Interstitial Co in zinc-blende ZnS (F-43m) (in the lowest form on its migration path) was studied in r²SCAN (remark: not checked against measurements), where its elastic dipole P at charge +1, Fermi level at the valence band maximum, with Pij = P δij (positive for expansion of the host) equals 4.2 eV.